Calculated properties

With RPBE on r2SCAN geometries, we obtain for solute Ti atoms in cubic hafnium nitride (HfN) (Fm3̄m) (rich limits set by the pure elements or spontaneous vacancies, ignoring other compounds) (remark: the same calculation in r2SCAN missed its lab check) an equilibrium Ea for Hf-vacancy-assisted diffusion from the ground-state site, Hf-rich of 4.58 eV and a Q (V_Hf mechanism, equilibrium, N-rich, from the most stable site) of 3.82 eV.